{"compound": "SiO2(101) (α-cristobalite, 4.9 single silanols/nm²)", "system": "gain peak (mostly the O-H stretch of OH bonded to Hf and Si) in the infrared difference spectrum (after less before, reacting groups only, field normal to the surface, 20 cm-1 line width) of the step Hf-O-H* + GaMe3 → Hf-O-GaMe2* + CH4 (earlier: HfCl4 binds at O-H and loses Cl as HCl, then H2O replaces the grafted group's Cl with OH, releasing HCl (three times)), in-plane cell area of 1.6 nm²", "method": "r2SCAN+rVV10", "remark": "such values missed their lab check in r2SCAN+rVV10; the product may have lower forms", "harmonic wavenumber [cm-1]": 3647}